Calculations on CaZrIr₂ (space group No. 123) with hybrid DFT (HSE06) yield an elastic constant C44 of 63.20 GPa, a Poisson's ratio (Hill average) of 0.274, a longitudinal speed of sound in a polycrystal of 4.406 km/s, a transverse speed of sound in a polycrystal of 2.460 km/s and an elastic Debye temperature of 307.1 K.
With PET-MAD-S 1.6 (machine-learned potential), we obtain for KTlPb2Br6 (space group R3) an elastic constant C44 of 7.51 GPa, a Poisson's ratio (Hill average) of 0.401, a longitudinal speed of sound in a polycrystal of 2.112 km/s, a transverse speed of sound in a polycrystal of 0.858 km/s and an elastic Debye temperature of 85.59 K.
With MACE-MPA-0 (machine-learned potential), we obtain for La₄AuGa (space group No. 123) an elastic constant C44 of 16.56 GPa, a Poisson's ratio (Hill average) of 0.356, a longitudinal speed of sound in a polycrystal of 2.722 km/s, a transverse speed of sound in a polycrystal of 1.287 km/s and an elastic Debye temperature of 137.6 K.
With EAM (force field), we obtain for ordered W₀.₃₇₅Mo₀.₆₂₅ (space group No. 115) an elastic constant C44 of 127.8 GPa, a Poisson's ratio (Hill average) of 0.303, a longitudinal speed of sound in a polycrystal of 5.943 km/s, a transverse speed of sound in a polycrystal of 3.160 km/s and an elastic Debye temperature of 418.8 K.
Calculations on Sr₂IrCu (space group No. 160) with MACE-MPA-0 (machine-learned potential) yield an elastic constant C44 of 4.97 GPa and a Poisson's ratio (Hill average) of 0.291.
With PET-OMat-S (machine-learned potential), we obtain for LiHf₂N₃ (space group No. 164) an elastic constant C44 of 35.67 GPa, a Poisson's ratio (Hill average) of 0.261, a longitudinal speed of sound in a polycrystal of 4.916 km/s, a transverse speed of sound in a polycrystal of 2.796 km/s and an elastic Debye temperature of 408.7 K.
Calculations on Hf₂SnSb₃ (space group No. 115) with PET-OMat-S (machine-learned potential) yield an elastic constant C44 of 41.49 GPa, a Poisson's ratio (Hill average) of 0.275, a longitudinal speed of sound in a polycrystal of 3.855 km/s, a transverse speed of sound in a polycrystal of 2.147 km/s and an elastic Debye temperature of 246.0 K.
Calculations on LiLuAg (space group P-62m) with SevenNet-l3i5 (machine-learned potential) (remark: doubtful: it relaxed to a cell whose proportions differ from the given one's by over 8%) yield an elastic constant C44 of 21.72 GPa, a highest zone-centre vibration of the computed cell of 407.1 cm⁻¹, a Poisson's ratio (Hill average) of 0.353, a longitudinal speed of sound in a polycrystal of 3.148 km/s, a transverse speed of sound in a polycrystal of 1.501 km/s and an elastic Debye temperature of 182.5 K.